Computed values

gallium nitride, +1% (0001) biaxial strain
functional: PBEsol
lowest optical phonon at the zone centre (negative if imaginary): 139.6 cm⁻¹